First-principles data

When the reaction SiCH2CHCH2* → CH2CHCH2* + Si* on Si-terminated CoSi2(111) is calculated with optB88-vdW//rev-vdW-DF2 (remark: not checked against measurements), the energy change of the surface reaction, each species adsorbed on its own is 0.26 eV.

When the cleavage of the Si–Br bond by water, assisted by H3PO4, in the Si(SiH3)3–Br cluster model of halogen-etched silicon in aqueous solution (3 added explicit waters, c(etchant) = 1 mol/L, direct no-adduct path instead of the lowest path located) is calculated with ωB97M-V/C-PCM//B3LYP-D4 (remark: this method missed its lab check), the Gibbs free energy of activation ΔG‡ at 25 °C for the greatest climb from the reactants or any previously reached minimum is 65.2 kJ mol⁻¹.

When a single O2-for-Se substitution in freestanding 1L InSe is calculated with DFT-HSE06 (remark: such values missed their lab check), the ε(2−/0) − E_v is 2.57 eV, the E_c − ε(2−/0) is -0.30 eV and the position of the 0/-2 defect transition level relative to E_vac is -3.86 eV.

When interstitial F in TiAlN2 (space group I41/amd) (most stable site, F takes a site of N and pushes that atom out, F next to 2 Al and 3 Ti and 1 N, host N displaced off the lattice sites, F taken from F2 gas) is calculated with DFT-r2SCAN (remark: not checked against measurements), the solution energy without ZPE correction is 1.87 eV and the heat of solution with zero-point correction is 1.90 eV.

When an R-type WSe2 homobilayer with AbA BcB stacking (ε_biaxial = +2%, registry given bottom first, anions in caps) is calculated with r²SCAN+rVV10 (remark: not checked against measurements), the vacuum-aligned VBM at Γ (upper-side vacuum) is -5.139 eV, the contribution of layer 1 from the bottom to the valence band maximum is 46 %, the contribution of layer 2 from the bottom to the valence band maximum is 54 %, the K-valley conduction band edge E_c relative to the vacuum level on the upper side is -4.046 eV, the layer 1 contribution to the CBM (layers counted from the bottom) is 100 % and the layer 2 contribution to the CBM (layers counted from the bottom) is 0.00 %.

We ran DFT-r2SCAN on decohesion at a (111) layer of gold atoms substituting for copper in Cu (space group Fm-3m) (4.52 Au atoms/nm² (1 per 4 primitive surface cells), charge-neutral supercell, cleaved between atomic layers 2.06 Å apart) (remark: not checked against measurements) and found that its change in rigid work of separation per Au atom relative to the pure crystal is -0.56 eV, its ideal cleavage strength (rigid separation) is 19.5 GPa and its relative change in cohesive strength (peak traction) vs. the pure crystal is -12.2 %.

When wurtzite AlN doped with 4.17% La on the cation sites (zero external stress, random alloy modelled by one Al46La2N48 SQS) is calculated with r²SCAN+rVV10, the mass density ρ is 3.533 g/cc, the effective polar phonon frequency perpendicular to c is 629 cm-1 and the effective IR-active phonon frequency for E ∥ c is 569 cm-1.

We ran HSE06 on r²SCAN+rVV10 geometries on Ca/Hf co-substituted GaN in the layered hexagonal phase, kept flat, with cation-site fractions of 16.7% and 16.7%, respectively (zero external stress, random alloy modelled by one Ga32Ca8Hf8N48 SQS) (remark: not checked against measurements) and found that its relative energy with respect to the wurtzite phase is 247.4 meV per formula unit.